Computed values

At the r2SCAN+rVV10 level, monoclinic C₁₄H₉ClN₂ in P2₁ shows a K0 of 14 GPa.
According to r²SCAN, monoclinic Sr₇Ru₄O₁₉ in C2/m has a C11 of 182 GPa, a C12 of 62.3 GPa, a C13 of 67.2 GPa, a C22 of 185 GPa, a C23 of 78.3 GPa and a C33 of 194 GPa.
At the r²SCAN level, tetragonal Ni₅Zn₄Al in P4/mmm shows a main component Vzz of the EFG tensor at Al of -0.29 ×10²¹ V/m², a quadrupole asymmetry parameter for aluminum of 0.00, an abs(CQ) for Al of 1.01 MHz and a highest ν_NQR(Al) of 0.303 MHz.
At the r²SCAN level, trigonal V₃Mn₈Ga in P3m1 shows a magnetization of 0.19 T and a spin polarisation at the Fermi level of -46 %.
At the r²SCAN level, tetragonal Cr₂CoB₂ in P4/mbm shows a density of states at the Fermi level of 0.47 per eV per atom.
According to r2SCAN+rVV10, ScHBrCl in P63mc has an electron occupation of the 3d subshell per scandium atom of 1.7, an electron occupation of the 1s subshell per hydrogen atom of 1.2, a H 1s-band center vs. VBM (occupied states) of -3.06 eV, an electron occupation of the 4p subshell per bromine atom of 5.3, a Br 4p-band center vs. VBM (occupied states) of -2.36 eV and an electron occupation of the 3p subshell per chlorine atom of 5.4.
At the r²SCAN level, tetragonal Sc₅CdZn₄ in P4/mmm shows a main component Vzz of the EFG tensor at Cd of -2.42 ×10²¹ V/m² and a quadrupole asymmetry parameter for cadmium of 0.00.
At the r²SCAN level, Mg2Zn7 in R-3m shows a CIE 1976 lightness of 89, a color coordinate a* of 0.00, a b* (CIELAB color) of -3 and a metric chroma C*ab of 3.